V3Cr2Ga2 (space group C2/m)
functional: r2SCAN
shortest V–Cr bond length: 2.48 angstrom
shortest V–V bond length: 2.59 angstrom
shortest V–Ga bond length: 2.60 angstrom

Sc2CrF8 (space group C2/m)
functional: r²SCAN+U
shortest Cr–F bond length: 1.93 angstrom
shortest Sc–F bond length: 1.98 angstrom

NpV$_2$PoO$_8$ (space group No. 8)
functional: r²SCAN+U
shortest V–O bond length: 1.70 angstrom
shortest Po–O bond length: 2.11 angstrom
shortest Np–O bond length: 2.29 angstrom

Pd$_2$PtAg (space group No. 65)
functional: r2SCAN
shortest Ag–Ag bond length: 2.77 angstrom
shortest Pd–Pd bond length: 2.77 angstrom
shortest Pt–Pt bond length: 2.77 angstrom

Ba$_6$Y$_3$Cu$_6$Co$_3$O$_{22}$ (space group No. 10)
functional: r²SCAN+U
shortest Co–O bond length: 1.81 angstrom
shortest Cu–O bond length: 1.92 angstrom
shortest Y–O bond length: 2.36 angstrom
shortest Ba–O bond length: 2.67 angstrom

CsAgTiF6 (space group P312)
functional: r2SCAN
shortest Ti–F bond length: 1.88 angstrom
shortest Ag–F bond length: 2.45 angstrom
shortest Cs–F bond length: 3.01 angstrom

SrZnO$_2$ (space group No. 166)
functional: r2SCAN
shortest Zn–O bond length: 1.74 angstrom
shortest Sr–O bond length: 2.53 angstrom

RbKHgBr$_4$ (space group No. 11)
functional: r²SCAN+rVV10
shortest Hg–Br bond length: 2.61 angstrom
shortest K–Br bond length: 3.29 angstrom
shortest Rb–Br bond length: 3.36 angstrom

BaEr$_2$NiO$_5$ (space group No. 71)
functional: r²SCAN+U
shortest Ni–O bond length: 1.87 angstrom
shortest Er–O bond length: 2.22 angstrom
shortest Ba–O bond length: 2.85 angstrom

RbMg4Bi2As (space group P4/mmm)
functional: r²SCAN+rVV10
shortest Mg–As bond length: 2.86 angstrom
shortest Mg–Bi bond length: 2.86 angstrom
shortest Rb–Bi bond length: 3.92 angstrom

Li6Te2S (space group I4/mmm)
functional: r2SCAN
shortest Li–S bond length: 2.60 angstrom
shortest Li–Te bond length: 2.76 angstrom

V$_6$MoCr (space group No. 65)
functional: r2SCAN
shortest V–Cr bond length: 2.55 angstrom
shortest V–Mo bond length: 2.56 angstrom
shortest V–V bond length: 2.56 angstrom

Mg2RuB6 (space group Pbam)
functional: r2SCAN
shortest B–B bond length: 1.71 angstrom
shortest Ru–B bond length: 2.27 angstrom
shortest Mg–B bond length: 2.45 angstrom

Ta$_2$Ni$_3$Si (space group No. 166)
functional: r2SCAN
shortest Ni–Si bond length: 2.36 angstrom
shortest Ta–Ni bond length: 2.77 angstrom

Co2PaReO8 (space group Cmmm)
functional: r²SCAN+U
shortest Re–O bond length: 1.84 angstrom
shortest Pa–O bond length: 2.00 angstrom
shortest Co–O bond length: 2.04 angstrom

NaBiH$_2$F$_8$ (space group No. 2)
functional: r²SCAN+rVV10
shortest H–F bond length: 0.95 angstrom
shortest Bi–F bond length: 1.98 angstrom
shortest Na–F bond length: 2.27 angstrom